First-principles data

formula & space group & case & method & remark & result \\
\hline
orthorhombic Rh$_{2}$Ru$_{3}$Sc$_{6}$ & Immm & - & PBEsol & - & average volume per atom 17.3 Å^3/atom \\
rhombohedral SnMn$_{2}$ZnO$_{6}$ & R3 & no spin & PBEsol & - & energy difference ΔE with respect to the ferromagnetically initialised state 944.6 meV per Mn atom \\
Fe3In2Si4 & Cmcm & - & PBEsol & - & density of states within about 0.4 eV of the Fermi energy 0.422 states/eV per atom; polycrystalline shear modulus in the Voigt-Reuss-Hill approximation 77.36 GPa; polycrystalline Young's modulus (Hill) 199.7 GPa; ν$_{H}$ 0.291; polycrystalline longitudinal sound velocity 6.169 km s⁻¹; transverse acoustic velocity v$_{T}$ in polycrystalline form 3.351 km s⁻¹ \\
SrCd2As2 & P-3m1 & - & MACE-MPA-0 (machine-learned potential) & - & average volume per atom 26.5 Å^3/atom \\
monoclinic Al$_{5}$TaTi$_{6}$ & P2/m & - & WC & - & calculated band gap 0.00 eV \\
trigonal Ga$_{2}$Cu$_{2}$YBa & P$\bar{3}$m1 & +2.4% uniaxial strain along [1-100] & PBEsol & - & density of states within about 0.2 eV of the Fermi energy 0.684 states/eV per atom; strain-induced change in total energy 2.372 meV/atom; axial stress under uniaxial loading (tensile positive) 1.646 GPa \\
cubic GaAu$_{2}$Fe & Fm$\bar{3}$m & - & vdW-DF-C09 & not the ground state & total magnetic moment per atom 0.75 μB/atom \\
hexagonal GaB$_{2}$As$_{3}$ & P6$_{3}$mc & -0.5% biaxial strain in the (0001) plane & TM & - & density of states within about 0.4 eV of the Fermi energy 0.088 states/eV per atom \\
hexagonal Sc$_{2}$PAs & P6$_{3}$/mmc & - & PET-OMat-S (machine-learned potential) & - & elastic stiffness c44 69.51 GPa; ν$_{H}$ 0.242; polycrystalline longitudinal sound velocity 6.348 km s⁻¹; transverse acoustic velocity v$_{T}$ in polycrystalline form 3.703 km s⁻¹; Debye temperature from elastic constants 450.2 K \\
rhombohedral Ti$_{3}$Si$_{4}$C$_{7}$ & R3m & - & HSE06 & - & calculated E$_{g}$^dir 1.977 eV; median photon energy of the optical transitions 5.013 eV \\
orthorhombic Pt$_{4}$SiGe & Pmn2$_{1}$ & - & LDA & - & density of states within about 0.4 eV of the Fermi energy 0.203 states/eV per atom \\
hexagonal Sn$_{2}$CoLa$_{6}$ & P$\bar{6}$2m & +1.5% biaxial strain in the (0001) plane, other dimensions held & r²SCAN & - & mean nearest-neighbour (NN) spacing 3.191 Å; shortest Co–neighbor distance in the first coordination shell 2.926 Å; longest Co bond length in the first coordination shell 2.926 Å \\